Computed values

YNbSe4 in I41/a by SevenNet-l3i5 (machine-learned potential) -> V/N 26.5 Å³ per atom
Ba6Ni5O15 in R32, at 9 GPa by DFT-PBEsol -> V/N 12.6 Å³ per atom
La2Pd4GaAl3 in P-4m2, No. 115, -1.2% uniaxial strain along [001] by DFT-HSE06 -> V/N 19.7 Å³ per atom
Nb2Ru in P-3m1, No. 164 by DFT-PBEsol -> C33 341.8 GPa, C44 117.8 GPa, Poisson's ratio (Voigt–Reuss–Hill average) 0.320, polycrystalline longitudinal sound velocity 6.058 km s⁻¹, transverse acoustic velocity v_T in polycrystalline form 3.118 km s⁻¹, Debye temperature Θ_D from the average sound velocity 412.5 K